DFT results

| Formula | Symmetry | Case | Theory | Remark | Result |
|---|---|---|---|---|---|
| tetragonal ZnTl<sub>2</sub>SnP<sub>4</sub> | I-42m | - | DFT-PBEsol | - | cell volume per atom 25 A^3/atom |
| trigonal MgBe<sub>5</sub>S<sub>2</sub>Te<sub>4</sub> | P3m1 | +3% uniaxial strain parallel to [0001] | TPSSh | - | cell volume per atom 22 A^3/atom |
| orthorhombic MgPt<sub>2</sub>Ni | Cmmm | +4.5% shear deformation between [010] and [100] | DFT-HSE06 | doubtful | strain energy per atom 2.900 meV/atom; shear component of the stress tensor 5.244 GPa |
| tetragonal Pd<sub>2</sub>CuGa | P4/mmm | - | AM05 | - | formation energy from the elements -0.5 eV atom⁻¹ |
| HgZn3SeTe3 | R3m | at 2 GPa | PET-MAD-S 1.6 (machine-learned potential) | - | lowest ω<sub>opt</sub>(Γ) (< 0 if imaginary) 20.95 cm^-1 |
| δ-Pd<sub>2</sub>Al<sub>3</sub> | - | (11-20) biaxial strain, ε<sub>∥</sub> = +2%, ε<sub>⊥</sub> = 0 | DFT-HSE06 | - | electronic density of states near the Fermi level (within about 0.2 eV) 0.216 states/eV per atom; strain energy per atom 12.47 meV/atom; average in-plane stress (tensile positive) 5.941 GPa |
| Ag2CoSnS4 | I-42m | +1.6% biaxial strain in the (100) plane | DFT-PBEsol | - | cell volume per atom 21 A^3/atom |
| monoclinic Ca<sub>3</sub>Pd<sub>6</sub>Sn<sub>2</sub>Pb | C2/m | - | DFT-HSE06 | - | theoretical E<sub>g</sub> 0.0 eV |